DFT-PBE predicts that NiAgCu2(010) [P2_1/m, monoclinic] (t_film = 6.6 Å) has an E_vac − E_F of 4.08 eV.